First-principles data

Calculations on a nitrogen interstitial in rhombohedral barium titanium oxide with r2SCAN yield a Bader charge of the N atom in charge state +5 of 0.83 e, a Bader charge of the N atom in charge state +3 of 0.42 e, a Bader charge of the N atom in charge state +2 of 0.13 e, a Bader charge of the N atom in charge state 0 of -0.49 e and a Bader charge of the N atom in charge state -1 of -0.80 e.

Calculations on the homogeneous gas-phase protolytic reaction between AlCl3 and HBr producing AlBrCl2 and HCl with transition-state theory with Eckart tunneling on r²SCAN-D4//ωB97X-D3(BJ) (remark: the same calculation in ωB97M-V missed its lab check on rates; overstated, as the saddle lies below the reactants) yield a log10 of the high-pressure-limit rate constant (cm³ molecule⁻¹ s⁻¹) at 100 °C of -9.9, a log10 of the high-pressure-limit rate constant (cm³ molecule⁻¹ s⁻¹) at 200 °C of -10.3, a log10 of the high-pressure-limit rate constant (cm³ molecule⁻¹ s⁻¹) at 300 °C of -10.6 and a log10 of the high-pressure-limit rate constant (cm³ molecule⁻¹ s⁻¹) at 400 °C of -10.9.

Calculations on a rearranged hydroxyl-terminated (OH) hexagonal La2O3(0001) slab after HCl adsorption at 5.0 molecules nm⁻² (cell area 1.20 nm²) with r²SCAN+rVV10 (remark: a rebuilt layer, which a real surface needn't reach; from a provisional projection) yield an arithmetic mean of the Cl-La ICOHP over added Cl atoms bonded to 3 La of -2.06 eV and an ICOBI-derived mean bond order of Cl–La bonds formed by added Cl having 3 La in the first coordination shell of 0.32.

Calculations on a surface Ru atom (bonded to H and 9 Ru; level with the adsorbate-free surface's top heavy atom) beside intact adsorbed Hf(OiPr)4 on Ru(0001) (clean surface) (0.63 nm⁻² coverage) with PBEsol ΔSCF on r²SCAN+rVV10 geometries (remark: its lab check passed, but had no case like this) yield a Ru 3d5/2 BE (vs. EF, one-point calibration to experiment) of 279.67 eV and a ruthenium 3d5/2 core-electron binding energy shift (ΔCEBE) from the same level in the substrate of -0.32 eV.

Calculations on iodine substituting for phosphorus in InAl3P4 (P-43m, No. 215) (ordered alloy) with HSE06 (remark: a further charge may be stable) yield a most positive stable charge state of 2 e and a minimum stable charge state of 0.00 e.

With r²SCAN ΔSCF on r²SCAN+rVV10 geometries, we obtain for a surface Si atom (bonded to N and 2 Si, and to O of the adsorbate; 1.6 Å below the adsorbate-free surface's top heavy atom) beside reacted CO2 (inserted into a surface Si-Si bond) on Si(100)-(2×1) slab with one NH2 at the same end of every dimer in a row and one H at the opposite end (0.85 nm⁻² coverage) (remark: other products may be lower) a binding energy Eb of the silicon 2p3/2 level with respect to the vacuum level of the surface without adsorbates (calibrated to one measured line) of 104.79 eV, a silicon 2p3/2 core-electron binding energy shift (ΔCEBE) from the same level in the substrate of 1.55 eV, an initial-state term of ΔEB(Si 2p3/2) relative to the substrate line of 0.86 eV and a final-state contribution to the Si 2p3/2 core-level shift relative to the substrate peak of 0.69 eV.

Calculations on (Ca, Hf)-codoped w-AlN with Ca on 16.7% and Hf on 16.7% of cation sites ((0001) layer, +1% biaxial strain, one quasi-random Al32Ca8Hf8N48 structure, lowest polarization-inversion path found with no constraint on the path, 48 formula units) with LDA (remark: not checked against measurements) yield an energy barrier for polarization reversal of 42.8 meV per formula unit.

Calculations on AlN:Mg,Ti (8.33 and 8.33 cat%, respectively), layered hexagonal structure with the layers fixed flat (epitaxially strained to the (0001) plane of the wurtzite phase at +2% biaxial strain, single Al40Mg4Ti4N48 SQS) with r²SCAN+rVV10 (remark: not checked against measurements) yield a unit-cell edge length a of 3.210 Å and a lattice parameter c of 4.309 Å.